First-principles data

ruthenium (Ru) in P6$_{3}$/mmc, substitutional Al-S pair (both on Ru sites), separated by 3.02 Å, their lattice sites by 2.65 Å, 2 host atoms adjacent to both, 96-site supercell by RPBE on rescaled r2SCAN geometries (remark: the same calculation in r2SCAN missed its lab check on indium's pairs in Cu and Ag; the interaction reaches far, so further shells and periodic images may matter) -> E$_{b}$ (positive if bound) 0.297 eV